DFT results

Within r2SCAN+rVV10//rev-vdW-DF2, the reaction CHCHCCH* → CHCHCC* + H* on Ru(10-15) (remark: not checked against measurements) is found to have a reaction energy with each species adsorbed separately of -0.32 eV.